Computed values

| Crystal | Space group | Theory | Result | experiment |
|---|---|---|---|---|
| RbTcHCl6 | P1 | r²SCAN+rVV10 | ⟨q_Bader⟩(Rb) 0.89 e; ⟨q_Bader⟩(Tc) 1.71 e; ⟨q_Bader⟩(H) 0.42 e; ⟨q_Bader⟩(Cl) -0.50 e | - |
| Au4Sb2Te3 | C2/m | HSE06 hybrid DFT | calculated band-gap energy (incl. SOC) 0.00 eV | - |
| Tl2PdBr3Cl | Amm2 | r²SCAN+rVV10 shifted to the HSE06 gap | n (E ∥ a, λ = 589 nm) 2.05; index of refraction along b at a wavelength of 589 nm 2.30; refractive index for 589 nm light polarised parallel to the c-axis 2.29 | - |
| Mg2MnN3 | Cmc21 | r2SCAN meta-GGA | ⟨q_Bader⟩(Mg) 1.71 e; ⟨q_Bader⟩(Mn) 1.64 e; ⟨q_Bader⟩(N) -1.69 e | - |
| KCoFe2Cl8 | P1 | HSE06 hybrid DFT | magnitude of the largest Fe magnetic moment within atomic spheres 3.92 μ_B; magnitude of the largest Co magnetic moment within atomic spheres 2.64 μ_B; magnitude of the largest Cl magnetic moment within atomic spheres 0.17 μ_B | - |
| CaIn2Sb2 | P63/mmc | r²SCAN+rVV10 | reflectance at 450 nm 52 %; reflectance at 550 nm 48 %; reflectance at 633 nm 45 %; reflectance at 650 nm 44 % | - |
| Ca2LaZn2 | Cmcm | r2SCAN meta-GGA | atomic volume 29 Å^3/atom | - |
| Fr2Pb2Ge2O7 | P-3m1 | r2SCAN meta-GGA | electron DOS mass m_de 1.2 m0; N_C (300 K) 3.5e+19 cm^-3; energy separation to the next conduction band 1.34 eV; effective hole mass 5.3 m0; density-of-states mass m_d* for holes 16 m0; effective density of states for holes at T = 300 K 1.7e+21 cm^-3 | - |
| YbAuSb | P63mc | r2SCAN meta-GGA | C11 119 GPa; C12 84.2 GPa; C13 45.5 GPa; C33 71.4 GPa; C44 37.8 GPa | - |
| NiGaCm3S7 | P63 | r2SCAN meta-GGA | distance to the convex hull 0.0 meV/atom; cohesive energy 4.98 eV per atom; D_calc 7.14 g/cm3; M_tot 0.00 μB per formula unit; ΔH_f (incl. SOC) -1.673 eV per atom | - |
| conichalcite CaCu(AsO4)(OH) | - | r²SCAN+U | electric field gradient V_zz at As 5.47 ×10²¹ V/m²; η of the EFG at As 0.63; As quadrupolar coupling magnitude 41.1 MHz; highest As NQR frequency 21.9 MHz | - |
| CoGe | C2/m | r2SCAN meta-GGA | plasma energy ħω_p 2.53 eV; rms band velocity at the Fermi level 2.10 ×10⁵ m/s; product of resistivity and mean free path 21.2 ×10⁻¹⁶ Ω m²; smallest principal plasma frequency 1.69 eV; ħω_p (max) 2.89 eV; best-axis ρλ 15.9 ×10⁻¹⁶ Ω m² | - |
| Ta3Nb4Rh | P4/mmm | r2SCAN meta-GGA | formation energy from the elements -0.1 eV per atom | - |
| TlCrTeO6 | P-31c | r2SCAN meta-GGA | atomic volume 12 Å^3/atom | - |
| MnAlF5 | Immm | r²SCAN+U | largest local spin moment inside an integration sphere 4.18 μ_B | MnAlF5 (phase not stated): ordered moment 4.05 μB (for Mn, 1.2 K) |
| C10H12La2O16 | P21/c | r²SCAN+rVV10 | C 2p orbital occupancy per atom 2.2; barycentre of the filled part of the C 2p band referenced to the valence band edge E_v -5.65 eV; O 2p orbital occupancy per atom 4.6; barycentre of the filled part of the O 2p band referenced to the valence band edge E_v -3.09 eV | - |